Simulation summary

Task: estimate the LDA result for a two-dimensional crystal of 4H-SnS2 (3 monolayers).
Answer: cleavage energy 0.17 J/m^2

Task: estimate the rev-vdW-DF2 result for a two-dimensional crystal of SnGeSeTe (P2_1/m, no. 11) (2 monolayers) (remark: doubtful).
Answer: cleavage energy 0.48 J/m^2

Q: What does PET-MAD-S 1.6+D3(BJ) (machine-learned potential) give for a two-dimensional crystal of AlCl3 (C2/m, no. 12) (1L nanosheet)?
A: The cleavage energy is 0.21 J/m^2.

Task: estimate the r²SCAN+D3(BJ) result for a two-dimensional crystal of BiSbS3 (Cm, no. 8) (1L nanosheet).
Answer: cleavage energy 0.27 J/m^2

Task: estimate the PBE+D3 result for a sheet of AgInI4 (P2/m) (2 layers).
Answer: cleavage energy 0.26 J/m^2

Task: estimate the PET-OMAD-S+D3(BJ) (machine-learned potential) result for a two-dimensional crystal of InGa3Se4 (P2_1/m, no. 11) (3 monolayers).
Answer: cleavage energy 0.50 J/m^2

Task: estimate the PBE+D3(BJ) result for a two-dimensional crystal of MnBi2Se2Te2 (R-3m, no. 166) (1L nanosheet).
Answer: cleavage energy 0.43 J/m^2

Q: What does LDA give for a two-dimensional crystal of ZrSSe (P-3m1, no. 164) (4 monolayers)?
A: The cleavage energy is 0.24 J/m^2.

Q: What does r²SCAN+D3(BJ) give for a two-dimensional crystal of Hf3TiS8 (P2/m, no. 10) (1L nanosheet)?
A: The cleavage energy is 0.35 J/m^2.

Q: What does rVV10 give for a two-dimensional crystal of MoReS3Se (Pm, no. 6) (3 monolayers)?
A: The cleavage energy is 0.52 J/m^2.

Task: estimate the PET-MAD-S 1.6+D3(BJ) (machine-learned potential) result for a two-dimensional crystal of Bi3SbTe6 (Pm, no. 6) (2 monolayers).
Answer: cleavage energy 0.34 J/m^2

Task: estimate the PBE+D4 result for a two-dimensional crystal of Bi2Sb2Se3Te3 (Pm, no. 6) (1L nanosheet).
Answer: cleavage energy 0.45 J/m^2

Task: estimate the PBE+D3(BJ) result for a two-dimensional crystal of TiSn3S7Se (Cm, no. 8) (2 monolayers).
Answer: cleavage energy 0.36 J/m^2

Task: estimate the r²SCAN+D3(BJ) result for a two-dimensional crystal of ZrTiSe3Te (Pm, no. 6) (2 monolayers).
Answer: cleavage energy 0.39 J/m^2

Q: What does PBE+D3(BJ) give for a two-dimensional crystal of MgZnCl4 (C2/m, no. 12) (1L nanosheet)?
A: The cleavage energy is 0.20 J/m^2.

Task: estimate the PET-OMAD-S+D3(BJ) (machine-learned potential) result for a two-dimensional crystal of SnO (Pmn2_1, no. 31) (3 monolayers).
Answer: cleavage energy 0.63 J/m^2